formula	space group	method	energy relative to the Amm2 structure [meV/atom]
cubic TiHfSr2O6	#225	SevenNet-0 (machine-learned potential)	-4.48